Computed values

the zinc iron oxide ZnFe2O4 (Imma) was studied in r2SCAN+U, where its net magnetization equals 0.0 μB/atom.
Within r²SCAN, YGeO (P4/nmm) is found to have a net magnetization of 0.0 μB/atom.
the barium silver telluride BaAg4Te3 (P4/mmm) was studied in r2SCAN+rVV10, where its net magnetization equals 0.0 μB/atom.
Within r²SCAN, the erbium beryllium sulfide Er6BeS5 (C2/m) (remark: 4f moments left out) is found to have a net magnetization of 0.0 μB/atom.